r2SCAN meta-GGA predicts that K3DySi2O7 (P63/mcm) has an electron effective mass m<sub>n</sub>* (density of states) of 0.57 m0, an effective density of states in the conduction band at 300 K of 1.1e+19 per cm³, an energy difference between the first and second conduction bands of 0.53 eV, a m<sub>h</sub> of 2.2 m0, a density-of-states mass m<sub>d</sub>* for holes of 2.5 m0 and an effective density of states in the valence band at 300 K of 1e+20 per cm³. r²SCAN+rVV10 gives triclinic C<sub>30</sub>H<sub>44</sub>S<sub>4</sub> (P-1, No. 2) an electron effective mass m<sub>n</sub>* (density of states) of 9.8 m0, an effective density of states in the conduction band at 300 K of 7.7e+20 per cm³, an energy difference between the first and second conduction bands of 0.74 eV, a m<sub>h</sub> of 5.1 m0, a density-of-states mass m<sub>d</sub>* for holes of 7.3 m0 and an effective density of states in the valence band at 300 K of 5e+20 per cm³. r²SCAN+rVV10 gives cubic Fr<sub>2</sub>KSbBr<sub>6</sub> (Fm-3m, No. 225) an electron effective mass m<sub>n</sub>* (density of states) of 1.4 m0, an effective density of states in the conduction band at 300 K of 4.2e+19 per cm³, an energy difference between the first and second conduction bands of 0.51 eV, a m<sub>h</sub> of 2.8 m0, a density-of-states mass m<sub>d</sub>* for holes of 8.8 m0 and an effective density of states in the valence band at 300 K of 6.5e+20 per cm³. r2SCAN meta-GGA predicts that tetragonal Rb<sub>4</sub>AgCu<sub>3</sub>F<sub>12</sub> (I4/mmm, No. 139) has an electron effective mass m<sub>n</sub>* (density of states) of 3.4 m0, an effective density of states in the conduction band at 300 K of 1.5e+20 per cm³, an energy separation to the next conduction band of the same spin of 0.01 eV, a m<sub>h</sub> of 0.61 m0, a density-of-states mass m<sub>d</sub>* for holes of 2.1 m0 and an effective density of states in the valence band at 300 K of 7.9e+19 per cm³. r²SCAN+U predicts that monoclinic VP<sub>4</sub>O<sub>12</sub> (P2<sub>1</sub>, No. 4) has an electron effective mass m<sub>n</sub>* (density of states) of 9.7 m0, an effective density of states in the conduction band at 300 K of 7.6e+20 per cm³, an energy separation to the next conduction band of the same spin of 0.00 eV, an absolute energy difference between the majority- and minority-spin conduction band edges of 0.79 eV, a m<sub>h</sub> of 5.2 m0 and a density-of-states mass m<sub>d</sub>* for holes of 5.1 m0. r²SCAN+U+rVV10 predicts that trigonal CsAgFe<sub>2</sub>Br<sub>8</sub> (P-3, No. 147) has an electron effective mass m<sub>n</sub>* (density of states) of 13 m0, an effective density of states in the conduction band at 300 K of 1.1e+21 per cm³, an energy separation to the next conduction band of the same spin of 0.00 eV, a m<sub>h</sub> of 6.5 m0, a density-of-states mass m<sub>d</sub>* for holes of 7.2 m0 and an effective density of states in the valence band at 300 K of 4.8e+20 per cm³. r²SCAN+rVV10 predicts that orthorhombic Ba<sub>2</sub>InCrTe<sub>5</sub> (Cmc2<sub>1</sub>, No. 36) has an electron effective mass m<sub>n</sub>* (density of states) of 1.6 m0, an effective density of states in the conduction band at 300 K of 5.2e+19 per cm³, an energy separation to the next conduction band of the same spin of 0.29 eV, a m<sub>h</sub> of 0.52 m0, a density-of-states mass m<sub>d</sub>* for holes of 0.68 m0 and an effective density of states in the valence band at 300 K of 1.4e+19 per cm³. r²SCAN+rVV10 gives monoclinic K<sub>2</sub>PuBr<sub>4</sub>Cl<sub>2</sub> (C2/m, No. 12) an electron effective mass m<sub>n</sub>* (density of states) of 10 m0, an effective density of states in the conduction band at 300 K of 7.9e+20 per cm³, an energy separation to the next conduction band of the same spin of 0.15 eV, an absolute energy difference between the majority- and minority-spin conduction band edges of 1.10 eV, a m<sub>h</sub> of 4.1 m0 and a density-of-states mass m<sub>d</sub>* for holes of 5.6 m0. r²SCAN+rVV10 gives In4GeSb2Te (I-42m) an electron effective mass m<sub>n</sub>* (density of states) of 0.016 m0, an effective density of states in the conduction band at 300 K of 5.1e+16 per cm³, an energy difference between the first and second conduction bands of 1.29 eV, a m<sub>h</sub> of 0.35 m0, a density-of-states mass m<sub>d</sub>* for holes of 0.92 m0 and an effective density of states in the valence band at 300 K of 2.2e+19 per cm³. r2SCAN meta-GGA gives orthorhombic Na<sub>5</sub>AlO<sub>4</sub> (Pbca, No. 61) an electron effective mass m<sub>n</sub>* (density of states) of 0.42 m0, an effective density of states in the conduction band at 300 K of 6.9e+18 per cm³, an energy difference between the first and second conduction bands of 0.45 eV, a m<sub>h</sub> of 26 m0, a density-of-states mass m<sub>d</sub>* for holes of 25 m0 and an effective density of states in the valence band at 300 K of 3.1e+21 per cm³. r²SCAN+rVV10 predicts that rhombohedral Sb<sub>2</sub>Te<sub>2</sub>Se (R3m, No. 160) has an electron effective mass m<sub>n</sub>* (density of states) of 0.51 m0, an effective density of states in the conduction band at 300 K of 9.1e+18 per cm³, an energy difference between the first and second conduction bands of 0.15 eV, a m<sub>h</sub> of 0.28 m0, a density-of-states mass m<sub>d</sub>* for holes of 0.37 m0 and an effective density of states in the valence band at 300 K of 5.6e+18 per cm³. r2SCAN meta-GGA predicts that monoclinic LiGaAs<sub>2</sub>O<sub>7</sub> (C2, No. 5) has an electron effective mass m<sub>n</sub>* (density of states) of 0.39 m0, an effective density of states in the conduction band at 300 K of 6.2e+18 per cm³, an energy difference between the first and second conduction bands of 3.55 eV, a m<sub>h</sub> of 3.9 m0, a density-of-states mass m<sub>d</sub>* for holes of 5.5 m0 and an effective density of states in the valence band at 300 K of 3.3e+20 per cm³.